crystal; space group; case; method; remark; formation enthalpy [eV]
C15 PuRu2; -; neutral Ru vacancy (V_{Ru}), 24-atom simulation cell, Ru-rich chemical potentials; PBEsol; -; 1.41
Ca5InSi2; Fmmm; neutral interstitial N atom (N_{i}), 32-atom supercell, elemental reference states; WC; doubtful: it includes the strain energy of another functional's geometry; -1.71